First-principles data

Calculations on a Zn atom (neighbours O at 1.86, 1.88 and 1.98 Å; nearest metal Zn at 2.89 Å; 2.18 Å from the defect) at an O vacancy (charge +1; the missing O was bonded to 2 In, 1 Ga and 1 Zn; nearest metals Zn at 2.2 Å, In at 2.2 Å, In at 2.4 Å, Ga at 2.8 Å and Zn at 3.2 Å) in amorphous InGaZnO4 with LAK on r²SCAN geometries (remark: not checked against measurements; a learned potential made the glass; it may ionize in a larger cell; the isotropic part lacks core polarization; this form is never the stable one in HSE06) yield an A_iso(⁶⁷Zn) of 29.4 MHz, a ⁶⁷Zn hyperfine principal value (smallest in magnitude) of 24.5 MHz, a principal ⁶⁷Zn hyperfine coupling constant of intermediate magnitude of 27.6 MHz and a ⁶⁷Zn HFC tensor principal value of greatest magnitude of 36.0 MHz.